{"compound": "amorphous SiO2 with 4.1 OH per nm²", "system": "reaction [C2H3O2]* + HfCp2Me2 → Me* + [C2H3O2]Hf(C5H5)2Me (HfCp2Me2 = bis(cyclopentadienyl)dimethylhafnium) at a full inhibitor layer of acetic acid (bound by AcOH + OH* → C2H3O2* + H2O; 3.4 per nm²), less one molecule per cell,, 1.45 nm² cell, gas at 10 Pa", "method": "transition-state theory on ωB97M-V//r²SCAN+rVV10", "remark": "not checked against measurements; from a constrained structure, not a true saddle; one patch of a glass that a learned potential made; the slab has a lower form; the true top may be higher; with estimated vibrations", "log10 of the net turnover frequency in s⁻¹ at 150 °C, neglecting competing reactions": -13.2, "log10 of the net turnover frequency in s⁻¹ at 250 °C, neglecting competing reactions": -11.1, "log10 of the net turnover frequency in s⁻¹ at 350 °C, neglecting competing reactions": -9.6}